* CH3N* → CH3* + N* on the Si-terminated tetragonal WSi2(112) surface: optB88-vdW//rev-vdW-DF2 (remark: the same calculation in rev-vdW-DF2 missed its lab check) barrier height from the adsorbed reactant to the transition state 1.95 eV
* P21/c HfO2 co-doped with 6.25% Gd on the cation sublattice and 3.12% F on the anion sublattice, cell and ions relaxed to zero stress, single Hf30Gd2O62F2 SQS cell: HSE06 hybrid DFT (remark: not checked against measurements; 4f levels left out) computed band gap E_g (counting any defect levels) 5.81 eV
* Hf0.5Zr0.5O2:Y (Pca2₁, 6.25% cation-site substitution, 1.56% of O sites vacant for charge balance), biaxially strained (-3%) (111) film, single Hf15Zr15Y2O63 SQS, coherent polarization reversal, O-crossing path through Pbcm (cation planes traversed): r2SCAN+rVV10 saddle-point volume per cation site 32.18 Å³, computed band gap E_g (at the transition state) 3.69 eV
* interstitially dissolved C at the 53° asymmetric (12 -10 -2 3)/(-4 -6 10 13) grain boundary of hcp Ru, site at rank 77 of 123 in descending stability according to a machine-learned interatomic potential, solute atoms per area 0.77 nm⁻²: r2SCAN meta-GGA (remark: not checked against measurements) energy change on moving the solute from its most stable site in bulk Ru to this site (negative if bound) -0.14 eV
* vacuum-separated ZrO2 (110) slab containing 6 cation planes and constructed from the tetragonal structure (space group P42/nmc), clean surfaces, relaxed under symmetry constraints at biaxial strain ε = +3%, indices of the 3.6 × 3.6 × 5.2 Å bulk cell: HSE06 on r2SCAN+rVV10 geometries (remark: not checked against measurements; keeps its phase only while its symmetry is held) specific surface energy (mean of both faces, relative to the equally strained crystal) 1.98 J/m2, E_rel (ref. bulk m-phase, P21/c, at zero strain) 752.1 meV per cation, magnitude of the vacuum-level offset between the two faces 0.00 eV
* (100)-(2×1) Si0.5Ge0.5 with one H on each dimer atom, etch step (*Si)2(*SiH)GeH + F2(g) → (*Si)2GeHF + *SiHF (F2 breaking the Ge-Si dimer bond), 1.22 nm² cell, Ge site starting with one 1.54 Å bond to H and 2.40, 2.41 and 2.44 Å bonds to Si: r2SCAN+rVV10 (remark: one random arrangement of the alloy) ZPVE correction to ΔE_rxn (product relative to separated reactants) 0.08 eV
* rhombohedral Li1 Nb1 O3 [R3c, #161], LiNbO3-type, equibiaxial tensile strain in the (10-10) plane, relaxed along the plane normal: r2SCAN meta-GGA in-plane normal stress component parallel to [-12-10] at the stress maximum (positive if tensile) 8.30 GPa, in-plane normal stress component orthogonal to [-12-10] at the stress maximum (positive if tensile) 12.1 GPa
* reaction Ti(N(CH3)2)2Cl* → Ti(N(CH3)2)Cl* + N(CH3)2* on Si-terminated C54-TiSi2(111): optB88-vdW//rev-vdW-DF2 (remark: this method puts whole depositions too far uphill) reaction energy with each species adsorbed separately -0.16 eV
* tetragonal Au2 Si2 Y1 [I4/mmm, #139]: r2SCAN+SOC (remark: not checked against measurements) total Fermi surface area, summed over both spins 17.4 Å⁻², average Fermi velocity 8.55 ×10⁵ m/s, density of states at the Fermi level 0.251 states/(eV atom)
* 4H-SiC [P63mc, #186], vanadium substituting for C, 4H polytype, V displaced from the quasi-cubic C site into a vacancy-interstitial-like configuration, q = +3: PBEsol (partly with r2SCAN force constants) + T-matrix (remark: not checked against measurements; the defect's scattering is probably a little low; a weak resonance can come from the cell's size; from a small supercell, whose images affect the defect strongly) ν_res for phonon scattering 4.0 THz
* BaCd11 [I41/amd], r2SCAN structure: r2SCAN+SOC + Boltzmann transport with a constant mean free path (remark: not checked against measurements) orbital magnetoresistance with the field perpendicular to the current (three-axis average, field × mean free path = 100 T nm) 4.5 %, orbital magnetoresistance with the field perpendicular to the current (three-axis average, field × mean free path = 1000 T nm) 74 %, orbital Δρ_∥/ρ_0 averaged over three axes at Bℓ = 100 T·nm 2.4 %, orbital Δρ_∥/ρ_0 averaged over three axes at Bℓ = 1000 T·nm 24 %
* tetragonal HfO2 (P42/nmc) whose cation sites are 6.25% Y and 6.25% Sc and whose O sites are 3.12% vacant for charge compensation, cell and ions relaxed to zero stress, single Hf28Y2Sc2O62 SQS cell: r2SCAN+rVV10 (remark: the tetragonal cell is distorted, and is tetragonal only on average) average effective coordination number of Y 7.3, average bond distance of Y to its bonded neighbors 2.307 angstrom, average effective coordination number of Hf 6.7, average bond distance of Hf to its bonded neighbors 2.133 angstrom, average effective coordination number of Sc 6.4, average bond distance of Sc to its bonded neighbors 2.154 angstrom
* gas-phase dissociative electron attachment e⁻ + Hf(SiH3)(OMe)3 → Hf(SiH3)(OMe)2⁻ + OCH3: B2GP-PLYP-D3(BJ)//ωB97X-D3(BJ) (remark: not checked against measurements) thermochemical onset at 0 K 4.95 eV
* amorphous multicomponent oxide with In, Ga and Zn cations in a mole ratio of 2:1:1, In atom (bonded to 5 O; 3.51 Å from the defect) at an O vacancy holding one H (charge -1; as H on metal; the missing O was bonded to 4 In; nearest metals In at 1.9 Å, In at 2.4 Å, In at 2.7 Å, In at 2.9 Å and In at 3.5 Å): LAK on r2SCAN geometries (remark: such values missed their lab check, which had only other elements; a learned potential made the glass; it may ionize in a larger cell; metals trap two of the electrons, and in HSE06 such forms are almost never as stable as charge +1) C_Q (e²qQ/h) of ¹¹⁵In 203 MHz
* M-phase (P21/c) Hf0.5Zr0.5O2 (010) film with 6 layers of metal ions and vacuum on both sides, Hf and Zr on alternate atomic planes, top and bottom surfaces each with 1 O exchanged for 1 NH per 27 Å² cell: HSE06 on r2SCAN+rVV10 geometries (remark: not checked against measurements; sensitive to the arrangement of H) magnitude of the vacuum-level offset between the two faces 0.01 eV, ionization energy shift with respect to the bare film (referenced to the bulk band edge, average of both faces) -1.15 eV
* defective monoclinic HfO2 (P21/c) containing non-charge-compensated O vacancies, 3.12% of O sites, Hf32O62 cell, energetically most favorable orientation of this phase when held to the polar phase's (001) plane at +2% equibiaxial strain: r2SCAN+rVV10 (remark: not checked against measurements) mean static dielectric constant at fixed strain 17.5, ε_zz(0) at fixed strain, z along the film normal, long and twofold axes perpendicular to z 20.0, one third of the trace of the optical dielectric tensor 4.98, smallest principal static relative permittivity, strain-clamped 14.7, middle eigenvalue of the static dielectric tensor at fixed strain 17.8, highest principal component of the static clamped-strain permittivity 20.1
* amorphous HfO2 film surface with an areal OH density of 6.7/nm², reaction O-H* + HfCp(OMe)3 → O-Hf(OMe)3* + CpH (HfCp(OMe)3 = (cyclopentadienyl)trimethoxohafnium), slab cell with a surface area of 1.19 nm²: HSE06-D3(BJ)//r2SCAN+rVV10 (remark: not checked against measurements; one patch of a glass that a learned potential made) ΔE, separated reactants → adsorbed products -2.07 eV, reaction energy to the fully separated products, referenced to the separated reactants -1.63 eV, overall reaction energy, separated reactants to separated products (annealed surface) -1.81 eV, desorption energy of the gaseous by-product 0.44 eV
* alpha-GaN, Ni in an interstitial position (Ni_i), charge +2, spin 1, about C3v symmetry, nucleus: N with 4 Ga at 1.99 to 2.01 Å and 1 Ni at 2.32 Å, 2.32 Å from the atom with the most spin, mean of 3 alike: r2SCAN on HSE06 geometries (remark: in a test radical the isotropic part was over 25% off the all-electron value) isotropic hyperfine parameter A_iso of ¹⁴N 10.2 MHz, ¹⁴N anisotropic hyperfine constant b (A∥ = a + 2b) 2.33 MHz
* isolated neutral B–Ne atom pair, lowest state found, E(AB) − E(A) − E(B): scalar-relativistic MP2 (remark: not checked against measurements; less sure, as one determinant describes the pair poorly) pair interaction energy at an interatomic distance of 0.35 Å 410.3 eV
* unimolecular decomposition of the isolated YCl2(SH) cation to YCl2 + SH⁺: ωB97M-V//ωB97X-D3(BJ) (remark: not checked against measurements) reaction energy for dissociation at 0 K 5.07 eV
* NH2/NH-terminated β-Si3N4(0001) (6.0 NH2 nm⁻², 6.0 NH nm⁻²), reaction N-H* + HfI4 → N-HfI3* + HI (first ligand exchange), lateral cell area of 1.50 nm²: ωB97M-V//r2SCAN+rVV10 (remark: r2SCAN+rVV10 missed its lab check on barriers; a lower path may exist) apparent activation energy (TS relative to the separated reactants) -0.78 eV, reverse activation barrier with an intermediate as starting state 0.75 eV
* α-cristobalite SiO2(101) surface with 4.9 single silanol groups per nm², surface O atom (bonded to H and Si, and to In of the adsorbate; 0.1 Å above the adsorbate-free surface's top heavy atom) beside the adsorbed product of the step In-O-H* + Hf(NMe2)4 → In-O-Hf(NMe2)3* + HNMe2 (earlier: InMe3 binds at O-H and loses Me as CH4, then H2O replaces the grafted group's Me with OH, releasing CH4 (twice)), areal coverage of 0.61 per square nanometer: PBEsol ΔSCF on r2SCAN+rVV10 geometries (remark: its lab check passed, but had no case like this; the product may have lower forms) O 1s core-level binding energy (CLBE, from the surface's pre-adsorption vacuum level, aligned to one measured peak) 539.03 eV, binding energy offset of the oxygen 1s photoemission peak from the substrate's own peak 1.09 eV
* bixbyite In2O3, Cr substituting for In (Cr_In), C2-symmetric In site, charge +1, 2 unpaired electrons, no free-carrier scattering: PBEsol (partly with r2SCAN force constants) + T-matrix and Boltzmann transport (remark: the same calculation in r2SCAN missed its lab check on dopants that give free carriers; the defect's scattering is probably a little low; leaves out scattering by the defect's spin or reorientation) defect concentration giving Δκ_L/κ_L,0 = −10% at 300 K 1.6e+20 per cm³
* amorphous multicomponent oxide with In, Ga and Zn cations in a mole ratio of 3:2:1, In atom (neighbours O at 2.11, 2.13, 2.15, 2.21, 2.22 and 2.37 Å; nearest metal Ga at 3.05 Å; 4.21 Å from the defect) at interstitial H (charge 0; as H on metal; nearest metals Zn at 1.7 Å, Ga at 2.5 Å, In at 2.8 Å, Ga at 2.9 Å and In at 2.9 Å): r2SCAN meta-GGA (remark: a learned potential made the glass; this method's Ga and In couplings were 30 to 70% too small in two measured radicals; the isotropic part lacks core polarization; this form is never the stable one in HSE06) isotropic ¹¹⁵In HFCC -56.2 MHz, smallest-magnitude principal value of the ¹¹⁵In hyperfine tensor -54.4 MHz, ¹¹⁵In hyperfine coupling tensor principal component (intermediate in magnitude) -56.8 MHz, principal ¹¹⁵In hyperfine coupling constant of greatest magnitude -57.6 MHz
* aqueous Si(OH)3-NHBH2 + OH⁻ reaction (Si–N cleavage, SiBN cluster model), 1 M etchant, 3 more waters treated explicitly, associative channel: ωB97M-V/C-PCM//B3LYP-D4 (remark: this method missed its lab check) ΔG of the reactant complex vs. separated reactants (25 °C) -17.0 kJ/mol, G_rel of the 1st TS (forming Si–O bond, 25 °C, zero at separated reactants) 36.2 kJ/mol, G(adduct intermediate) − G(separated reactants) at 25 °C 9.8 kJ/mol, free energy of the second transition state (Si–N bond breaking and hydrogen transfer) with respect to the isolated reactants at 25 °C 46.7 kJ/mol, ΔG_PC relative to isolated reactants (T = 25 °C) -55.9 kJ/mol
* HfF4 adsorbed on silicon (100)-(2×1) terminated with one Cl per dimer atom, coverage 0.85 per nm², reacted: HfF4Cl (with Cl from the surface, on Si): HSE06-D3//r2SCAN+rVV10 (remark: not checked against measurements; other products may be lower) energy of reactive adsorption from the gas phase, negative for exothermic adsorption -0.63 eV
* Al(CH3CH(CH2)CH3)Cl fragment adsorbed on the (111) surface of Al3Sc terminated by both aluminum and scandium: rev-vdW-DF2 (remark: this method missed its lab check) formation energy w.r.t. Al(s) + CH4(g) + HCl(g) + H2(g) 0.01 eV
* the reaction Mo(NH2)F6* → Mo(HF)(NH)F5* on Mo/N-terminated β-Mo2N(001): harmonic transition-state theory on r2SCAN+rVV10//rev-vdW-DF2 (remark: the same calculation in rev-vdW-DF2 missed its lab check on barriers; may include the slab's own magnetism; only an estimate, as no saddle converged) log10 of the forward rate constant in s⁻¹ at 200 °C 0.3, log10 of the forward rate constant in s⁻¹ at 300 °C 2.5, log10 of the forward rate constant in s⁻¹ at 400 °C 4.0
* amorphous multicomponent oxide with In, Ga and Zn cations in a mole ratio of 5:1:3, O atom (bonded to 3 In and 1 Zn; 3.47 Å from the defect) at interstitial H (charge +1; as a hydroxyl; nearest metals In at 2.3 Å, In at 2.5 Å, In at 2.6 Å, Ga at 2.6 Å and In at 3.2 Å): LAK on r2SCAN geometries (remark: such values missed their lab check; a learned potential made the glass; the sign means little, as η is near 1) ¹⁷O C_Q 1.47 MHz
* clean Mo(110) surface, bis(acetylacetonato)dioxomolybdenum adsorbed on a full inhibitor layer of bis(dimethylamino)dimethylsilane (bound by SiMe2(NMe2)2 → SiC6H17N2* + ½ H2; 2.0 per nm²), slab cell with a surface area of 1.54 nm²: transition-state theory on rev-vdW-DF2//r2SCAN+rVV10 (remark: not checked against measurements; it binds more strongly between the inhibitors; the adsorbed precursor is ionized, so this holds only at about one per cell; with estimated vibrations) Arrhenius desorption activation energy of the intact molecule at 250 °C 0.93 eV, base-10 logarithm of the rate constant for desorption of the intact molecule in s⁻¹ at 150 °C 7.5, base-10 logarithm of the rate constant for desorption of the intact molecule in s⁻¹ at 250 °C 9.6, base-10 logarithm of the rate constant for desorption of the intact molecule in s⁻¹ at 350 °C 11.1
* V_O + SH complex near the a-Al2O3/a-InGaZnO4 interface, 0.6 Å into the a-Al2O3 from interface 1: TASK (remark: one site in one model; one charge is only metastable; the glass itself may hold the carrier; the passivant doesn't stay bonded at the defect; includes a wider rearrangement of the stack; an unsure charge correction; the same calculation in HSE06 missed its lab check) ε(+4/+3) − E_VBM, a-InGaZnO4 0.07 eV
* amorphous In-Ga-Zn oxide (In:Ga:Zn = 1:1:4), O atom (bonded to 1 In, 1 Ga and 2 Zn; 2.85 Å from the defect) (the lower in coupling of 2 such) at an O vacancy (charge 0; the missing O was bonded to 1 Ga and 2 Zn; nearest metals Ga at 1.5 Å, Zn at 1.7 Å, Zn at 1.7 Å, Zn at 3.4 Å and Zn at 3.4 Å): r2SCAN meta-GGA (remark: such values missed their lab check; a learned potential made the glass) ¹⁷O C_Q 1.64 MHz, asymmetry parameter η of the electric field gradient tensor 0.61